First-principles data

formula & space group & system & method & remark & result \\
\hline
Ga₂AlP₂Sb & Cm & +1% biaxial strain in the (100) plane & r2SCAN & - & longest distance from Sb to its first shell of neighbours 2.660 Å \\
GaVF₆ & R3̄ & - & HSE06 & - & theoretical band gap 3.72 eV \\
Co₃ZrSi₂ & P6/mmm & - & RPA@r2SCAN & doubtful: it includes the strain energy of another functional's geometry & energy of formation -0.55 eV per atom \\
SnGaMn & I4mm & +1.5% biaxial strain in the (001) plane & PBEsol+SOC & - & density of states within about 0.4 eV of the Fermi level 0.706 states/eV per atom; largest spin moment on one atom 3.289 μB; largest orbital moment on one atom, in size 0.036 μB \\
SnAgAu & Imm2 & - & vdW-DF3-opt2 & - & density of states within about 0.4 eV of the Fermi level 0.364 states/eV per atom \\
SnIn₂AgAu₂ & P4̄m2 & -0.75% biaxial strain in the (001) plane & PBEsol & without LO-TO splitting & top optical phonon 154 cm⁻¹ \\
Ru₃Hf₂Zr & P4/mmm & - & HSE06 & doubtful: it includes the strain energy of another functional's geometry & energy of formation -0.97 eV per atom \\
GaIn₃N₂Sb₂ & Cm & - & HSE06 & - & volume 22.1 Å³ per atom \\